We ran the study of doping limits (r2SCAN, against HSE06's band edges) on monoclinic Li₂S₄SnZn [Pc, no. 7] and found that its n-type doping limit below the conduction band minimum is 0.969 eV and its Fermi-level limit for hole doping, measured upward from the top of the valence band is 0.89 eV.